[LDA] Fe3Ge2MnNi2 in Fmmm: near-Fermi-level density of states (DOS, window half-width ≈ 0.2 eV) = 0.610 states/eV per atom, degree of spin polarisation around E_F = -29.54 %, maximum site-projected spin moment = 2.477 μB
[HSE06] CuIn2 in C2/c: near-Fermi-level density of states (DOS, window half-width ≈ 0.2 eV) = 0.281 states/eV per atom